Computed values

Pbcn Hf0.5Zr0.5O2 (100) slab in vacuum (6 cation layers), indices defined for lattice constants 4.9, 5.7, 5.2 Å, hafnium and zirconium occupying alternate planes, double-sided adsorption with 2 H2O per side in a 30 Å² cell; r2SCAN+rVV10 (remark: not checked against measurements; sensitive to the arrangement of H; the k-mesh can miss a band edge); electron affinity from the bulk CBM, averaged over both surfaces 2.32 eV
unsupported ultrathin film of rutile-phase TiO2 (P42/mnm) consisting of 10 cation planes parallel to (001), 2×2 surface unit cell, area 84 Å², H2O adsorbed on both sides, 8 on each; r2SCAN+rVV10 (remark: not checked against measurements; sensitive to the arrangement of H; the k-mesh can miss a band edge); electron affinity from the bulk CBM, averaged over both surfaces 3.87 eV
substrate-free ZrO2 film with a thickness of 2 cation layers, cut parallel to the (001) plane of the polar Pca21 crystal, c-axis polarization, 27 Å² cell, 2 H2O added to each surface, 1 H⁺ relocated from the positively poled to the negatively poled surface; r2SCAN+rVV10 (remark: not checked against measurements; sensitive to the arrangement of H; the k-mesh can miss a band edge); electron affinity χ of the positively poled surface, referenced to the bulk conduction band minimum 1.84 eV; χ (bulk CBM, P⁻ surface) 1.48 eV
a free-standing (110) film of 4 cation layers cut from polar orthorhombic (Pca21) HfO2, polar axis c, bare; HSE06 on r2SCAN+rVV10 geometries (remark: not checked against measurements; the k-mesh can miss a band edge); electron affinity from the bulk CBM, averaged over both surfaces 0.76 eV